Simulation summary

Formula & Space group & Case & Functional & Remark & Result \\
\hline
w-GaN:Gd with Gd at 50% of cation sites & - & stress-free, one quasi-random Ga24Gd24N48 cell, single domain & r²SCAN+rVV10 & not checked against measurements & elastic constant C11 163 GPa; elastic constant C12 112 GPa; elastic constant C13 114 GPa; elastic constant C33 171 GPa; elastic constant C44 55 GPa \\
bare Mo(110) & - & MoCl5 adsorbed on a full inhibitor layer of butylamine (bound by BuNH2 → C4H10N* + ½ H2; 5.9 per nm²), 1.54 nm² cell & r²SCAN+rVV10 & it binds more strongly between the inhibitors; the adsorbed precursor is ionized, so this holds only at about one per cell & shortest distance from the molecule's Mo to an inhibitor's H 2.78 Å; height of the precursor's Mo above the undisturbed layer's top heavy atom 2.7 Å; net Bader charge of the adsorbed molecule -0.69 e \\
amorphous Si3N4 with areal densities of 4.3 × 10¹⁴ NH2/cm² and 4.3 × 10¹⁴ NH/cm² & - & surface Si atom (bonded to 4 N; 3.6 Å below the adsorbate-free surface's top heavy atom) beside intact adsorbed BuNH2, coverage 0.86 per nm² & PBEsol ΔSCF on r²SCAN+rVV10 geometries & its lab check passed, but had no case like this; one small patch, and a learned potential made the glass; the surface is metastable, as it has a lower form; a bond of the surface opens & core-level Si 2p3/2 binding energy (from the vacuum level of the adsorbate-free surface, calibrated to one measured line) 105.26 eV; core-level Si 2p3/2 binding-energy shift (relative to the substrate's own line) 0.15 eV \\
wurtzite GaN with B on 8.33% of the cation sites & - & stress-free, one quasi-random Ga44B4N48 cell & HSE06 hybrid DFT & not checked against measurements & lattice constant a 3.132 Å; lattice constant c 5.094 Å \\
bare (111) face of copper & - & (cyclopentadienyl)tris(dimethylamido)hafnium adsorbed on a full inhibitor layer of 1,3-dimethylimidazol-2-ylidene (bound by IMe → C5H7N2* + ½ H2; 3.4 per nm²), 1.48 nm² cell & optB88-vdW//r²SCAN+rVV10 & not checked against measurements & molecular adsorption energy (negative if bound) -1.02 eV \\
zinc-blende Ge0.5Si0.5 & F-43m, No. 216 & Se replacing Ge, ordered model, charge +1, 1 unpaired electron, no free-carrier scattering, 1e20 defects/cm³, 300 K, relaxation-time approximation & HSE06 (partly with r²SCAN force constants) + T-matrix and Boltzmann transport & the same calculation in r2SCAN missed its lab check on dopants that give free carriers; leaves out scattering by the defect's spin or reorientation; from a small supercell, whose images affect the defect strongly; the real, disordered material conducts heat much less well & phonon frequency (below which 50% of the heat is carried) 1.4 THz; phonon mean free path (below which 50% of the heat is carried) 360 nm \\
beryllium- and germanium-codoped wurtzite AlN, with 8.33% and 8.33% of cation sites occupied, respectively & - & stress-free, one quasi-random Al40Be4Ge4N48 cell & HSE06 hybrid DFT & this method missed its lab check & calculated band gap (counting any defect levels) 4.73 eV \\
ionizing collision of an electron with a free MoCl2Br molecule producing MoCl2 + Br⁺ + 2e & - & - & r²SCAN-D4//ωB97X-D3(BJ) & not checked against measurements & thermochemical threshold energy at 0 K 15.27 eV \\
Rh on Pt's site in free-standing monolayer 1T-PtSe2 & - & - & rev-vdW-DF2 & - & most stable charge with Fermi level in mid gap -1 e \\
otherwise uncovered (110) surface of AlAs & - & reaction C2H5* → H* + C2H4(g) (β-hydride elimination; the group's β H atom goes to a surface As atom that is bonded to its site) at two bonded surface atoms (Al-C2H5 and bare As), 1.36 nm² cell & transition-state theory on rev-vdW-DF2//r²SCAN+rVV10 & not checked against measurements; the products lie above the transition state & log10 of the rate constant of crossing the barrier in s⁻¹ (400 °C) 3.2; log10 of the rate constant of crossing the barrier in s⁻¹ (550 °C) 4.9; log10 of the rate constant of crossing the barrier in s⁻¹ (700 °C) 6.1 \\
adsorbate-free Ru (0001) facet & - & intact adsorbed WF6, coverage 0.99 per nm² & r²SCAN on r²SCAN+rVV10 geometries & - & work function with the adsorbate 6.04 eV \\
diamond cubic Si & Fd-3m & C on Si's site next to S on Si's site, charge +1, C3v symmetry, local vibrational mode: the only one, 2-fold degenerate & HSE06 at r²SCAN's lattice & - & harmonic wavenumber (64-site cell, one k-point) 736 cm-1 \\